Computed values

According to r2SCAN, Ta3NiAl2N (#227) has a volume-normalised absorption cross-section of a small spherical particle in water over 400–700 nm of 14 μm²/μm³ and a volume-normalised absorption cross-section of a small spherical particle in water over 700–1350 nm of 5.4 μm²/μm³.